DFT results

compound, symmetry, system, theory, remark, result
YB2C (0 1 0) surface, "Pbam, #55", 10.2 Å thick film, DFT-PBEsol, -, density of states within about 0.2 eV of the Fermi level 0.274 states/eV per atom
MnCoPt2Ni2, "P2/m, #10", -, BEEF-vdW, -, density of states within about 0.2 eV of the Fermi level 0.940 states/eV per atom; spin polarisation near the Fermi level -26.15 %; largest spin moment on one atom 3.497 μB
ordered Sc3Hf0.5Zr0.5O6, "Pm, #6", -, DFT-PBEsol, -, bulk modulus 201 GPa
ScSnTe, "P4/nmm, #129", -, DFT-r2SCAN, -, formation energy -0.87 eV per atom
BaTeSe (1 0 0) surface, "Imm2, #44", 8.7 Å thick film, HISS, doubtful: it includes the strain energy of another functional's geometry, surface energy 0.45 J/m²
Hf3Co2Cu2Au, "Ama2, #40", -, DFT-HSE06, doubtful: it includes the strain energy of another functional's geometry, formation energy -0.18 eV per atom
Hf2Zr3CrN6, "P-3m1, #164", "point defect Nb_Zr (site 2 of 2), 1 out of 9", DFT-PBEsol, -, density of states within about 0.4 eV of the Fermi level 0.321 states/eV per atom; spin polarisation near the Fermi level -11.24 %; net spin moment of the cell 5.422 μB; largest spin moment on one atom 1.784 μB
Cd5ZnSTe5, "Pmm2, #25", "neutral point defect V_Te (site 2 of 5), vs. pure elements, 24 atoms/cell", DFT (LDA), doubtful: it includes the strain energy of another functional's geometry, formation energy 3.00 eV